Calculated properties

Task: estimate the r2SCAN meta-GGA result for AlSb:Ge (F-43m, [Ge] = 1.1×10²¹ cm⁻³, 6.25% of the Sb sublattice) (periodic array of neutral dopants, at the undoped r2SCAN+rVV10 lattice) (remark: the same calculation in HSE06 missed its lab check).
Answer: effect of spin-orbit interaction on the optical effective mass m*_opt (pure host, rigid bands, equal hole count) 28 %

Q: What does r2SCAN ΔSCF give for Al on Si's site next to interstitial C in 4H-SiC [P63mc] (4H polytype, charge +1, on the Si site with 4 C at 1.89 to 1.90 Å and the C site with 4 Si at 1.89 Å, atom: C with 1 C at 1.25 Å, 1 Si at 1.81 Å and 1 Al at 2.04 Å, part of the defect) (remark: such values missed their lab check; less sure, as charge may have moved towards the hole)?
A: The C 1s binding energy minus its site-averaged value in the defect-free lattice is 1.88 eV and the final-state term of the C 1s CLS (referenced to the mean of all C sites in the defect-free bulk) is -0.46 eV.